{"compound": "CoCr2Se4", "space_group": "C2/m", "system": "(001) surface, 16.3 Å film", "method": "DFT-PBEsol", "electronic DOS in a window of about ±0.2 eV centered on the Fermi energy [states/eV per atom]": 0.666, "spin polarisation near the Fermi level [%]": 33.86, "largest atomic spin magnetic moment [μ_B]": 2.835}
{"compound": "Rb2NaAs(11-20)", "space_group": "P6_3/mmc", "system": "10.8 Å slab", "method": "DFT-r2SCAN", "electron affinity (EA) [eV]": 2.22}
{"compound": "Sc4C2SbTe(11-20)", "space_group": "P-6m2", "system": "5.2 Å slab", "method": "DFT-r2SCAN", "average nearest-neighbor distance [Å]": 2.353, "film thickness t from the outermost nuclear positions [Å]": 4.995, "shortest interatomic distance [Å]": 2.094}
{"compound": "PdCo2Ta4Se12", "space_group": "C2/m", "system": "ultrathin sheet, thickness 1 layer", "method": "r2SCAN+D3(BJ)", "average nearest-neighbor distance [Å]": 2.448, "thickness d from the bottommost to the topmost atom [Å]": 5.297, "a-axis length [Å]": 3.404, "cell length b [Å]": 36.21}
{"compound": "Ca4ZnO5", "space_group": "I4", "system": "(110) surface, 10.4 Å film", "method": "MS1", "electron affinity (EA) [eV]": 1.06}
{"compound": "FeRh2Al8", "system": "thin (001)-oriented layer, roughly 11 angstroms thick, using the ordered phase's crystallographic axes", "method": "vdW-DF-C09", "remark": "not the ground state", "vacuum work function [eV]": 4.40}
{"compound": "pyrite-type SiN2(001)", "system": "11.1 Å slab", "method": "TASK", "computed VBM–CBM gap [eV]": 4.84}
{"compound": "Zr3VSe8", "space_group": "R-3m", "method": "r2SCAN+D3(BJ)", "electronic DOS in a window of about ±0.4 eV centered on the Fermi energy [states/eV per atom]": 0.332, "spin polarisation near the Fermi level [%]": 63.76, "largest atomic spin magnetic moment [μ_B]": 1.504}
{"compound": "Hg2SnGeAs2P2", "space_group": "C2", "method": "AM05", "remark": "doubtful: it includes the strain energy of another functional's geometry", "mixing energy relative to Hg2SnGeAs4 and Hg2SnGeP4 in the I-4 structure [meV/atom]": 3.670}
{"compound": "YScPd", "space_group": "P31m", "method": "DFT-r2SCAN", "electronic DOS in a window of about ±0.4 eV centered on the Fermi energy [states/eV per atom]": 1.009}
{"compound": "IrSnTe4(010)", "space_group": "C2/m", "system": "8.2 Å slab", "method": "DFT-PBEsol", "vacuum work function [eV]": 4.73}
{"compound": "2H-BaNiO3", "system": "Ca substituting for Ba, sublattice concentration 1/6", "method": "DFT-PBEsol", "substitutional energy [eV]": 0.73}
{"compound": "TaW4Ge2Si8", "space_group": "I4/mmm", "system": "Ga substituting for Ge, 12.5% Ga-doped", "method": "DFT-r2SCAN", "electronic DOS in a window of about ±0.4 eV centered on the Fermi energy [states/eV per atom]": 0.164}
{"compound": "In2GaAlP4", "space_group": "Amm2", "system": "Si substituting for P (next to 2 Ga and 2 In), sublattice concentration 1/24", "method": "MACE-MPA-0 (machine-learned potential)", "substitutional energy [eV]": 1.26}
{"compound": "InGa5Sb3BiAs2", "space_group": "Pm", "method": "BEEF-vdW", "remark": "doubtful: it includes the strain energy of another functional's geometry", "mixing energy relative to InGa5Sb3As3 and InGa5Sb3Bi3 in the Pmm2 structure [meV/atom]": 6.899}
{"compound": "K2TlBr3(001)", "space_group": "Immm", "system": "7.0 Å slab", "method": "DFT-r2SCAN", "surface energy σ [J/m2]": 0.26}